First-principles data

At the r²SCAN+rVV10 level, a Ti atom (bonded to 4 F, and to Mo of the surface) of intact adsorbed TiF4 on pristine molybdenum (110) substrate (surface coverage 0.89 nm⁻²) shows a shortest Ti-F bond distance of 1.77 Å, a d_max(Ti–F) of 1.95 Å, a Ti(adsorbate)-Mo(surface) bond distance of 2.65 Å and a Δz above the uppermost heavy atom of the adsorbate-free surface of 2.3 Å.